First-principles data

Compound	Case	Method	Remark	Transition-state energy (relative to the separated reactants) [eV]	Reverse barrier (from the adsorbed products) [eV]
amorphous SiO2 with 4.1 Si-CH3 per nm²	etch step (*O)2Si(CH3)2 + HF(g) + H2O(g) → (*O)SiF(CH3)2 + *OH + H2O(g) (HF breaking the Si-O back bond, with H2O as the proton's relay), at the Si that starts bonded to O at 1.64, O at 1.65, C at 1.84 and C at 1.85 Å, whose 1.65 Å bond breaks, 1.45 nm² cell	HSE06-D3(BJ)//r²SCAN+rVV10 with a ωB97M-V cluster correction	r2SCAN+rVV10 missed its lab check on barriers; may include the release of crowding strain; one patch of a glass that a learned potential made; one site of one small amorphous model	0.37	1.19